LiYAuAl (#216)
functional: vdW-DF
polycrystalline longitudinal sound velocity: 4.273 km s⁻¹
S-wave velocity of the polycrystalline material: 2.261 km s⁻¹
Debye characteristic temperature from elastic data: 280.4 K

CuPbBi (F-43m)
functional: PET-OMat-S (machine-learned potential)
polycrystalline longitudinal sound velocity: 2.600 km s⁻¹
S-wave velocity of the polycrystalline material: 1.039 km s⁻¹
Debye characteristic temperature from elastic data: 117.7 K